With HSE06, we obtain for the (110) surface of PbBrI in Pnma (10.0 Å film) (remark: doubtful: it includes the strain energy of another functional's geometry) a surface energy σ of 0.15 J/m².
With PET-OMAD-S (machine-learned potential), we obtain for In substituting for Zn in Rh2Zn in I4/mmm (1 in 9) a substitution energy of 0.28 eV.
Calculations on rhombohedral BiInRbCsI6 in R3 with PBEsol yield an elastic constant C33 of 12.11 GPa, an elastic constant C44 of 7.95 GPa, a highest phonon frequency at q = 0 for the cell used in the calculation of 108.6 cm-1, a ΔE_mix vs. R3 Cs2InBiI6 and R3 Rb2InBiI6 of 1.162 meV per atom, a Poisson's ratio from the Hill-averaged bulk and shear moduli of 0.347 and a vL (polycrystal) of 2.006 km s⁻¹.
With r2SCAN+SOC, we obtain for W on the Zr site (WZr) in WC-type ZrTe (1 in every 18 substituted) a N(E) within ~0.4 eV of EF of 0.367 states/eV per atom.
With AM05, we obtain for Co substituting for Pd in PdAl2 in Fm-3m (1 in 8) a N(E) within ~0.4 eV of EF of 0.421 states/eV per atom.
Calculations on the neutral Ba vacancy (VBa) in rhombohedral Pd6Ba2GeAs in R-3m (calculated in a cell of 30 atoms) with r²SCAN (remark: doubtful) yield a N(E) within ~0.4 eV of EF of 0.327 states/eV per atom.
With PBEsol, we obtain for W on the Ta site (WTa) (site 1 of 3) in trigonal Nb2Ta3TiC3 in P3m1 (1 in every 12 substituted) a substitution energy of 0.46 eV.
With r²SCAN, we obtain for a neutral native O interstitial (O_i) in rhombohedral NbKO3 (calculated in a cell of 35 atoms) a largest displacement magnitude among host-lattice atoms of 0.671 angstrom.
Calculations on the neutral Fe vacancy (VFe) in cubic GaFeRuHf in F-43m (calculated in a cell of 32 atoms) with r²SCAN yield an avg. 1NN radial relaxation around the defect (+ outward, − inward) of -0.087 angstrom and a largest displacement magnitude among host-lattice atoms of 0.158 angstrom.
Calculations on a neutral Ge-on-Sn antisite (GeSn) in rhombohedral SnGe11 in R3 (calculated in a cell of 48 atoms) with r²SCAN yield a N(E) within ~0.4 eV of EF of 0.037 states/eV per atom.
Calculations on S substituting for Se in La2OSe2 in Ibam (1 in 12) with r2SCANh yield a calculated largest eigenvalue gap in the neighborhood of the Fermi level of 1.589 eV and a calculated HOMO-LUMO energy gap ΔEHL of 1.589 eV.
Calculations on the (1 0 0) orthorhombic Rh5Ge3 surface in Pbam (5.4 Å thick layer) with r2SCAN+D3(BJ)-ATM yield an E_vac − EF of 4.55 eV.
Calculations on Mn on the Fe site (MnFe) in monoclinic FeCaSbO5 in C2/c (1 in every 4 substituted) with optB88-vdW (remark: doubtful: it includes the strain energy of another functional's geometry) yield a substitution energy of -0.61 eV.
With v2-sregTM, we obtain for the (1 1 0) monoclinic Sn5Te6 surface in C2/m (6.2 Å thick layer) a N(E) within ~0.2 eV of EF of 0.442 states/eV per atom.
Calculations on a nanosheet of NiMnS4 with HSE06 (remark: doubtful) yield a calculated largest eigenvalue gap in the neighborhood of the Fermi level of 0.825 eV and a calculated HOMO-LUMO energy gap ΔEHL of 0.825 eV.
With r²SCAN, we obtain for monoclinic CrLaOSe2 in C2/m a N(E) within ~0.2 eV of EF of 0.072 states/eV per atom, a spin polarization near EF of 62.01 % and a max. atomic spin moment ms of 3.041 μ_B.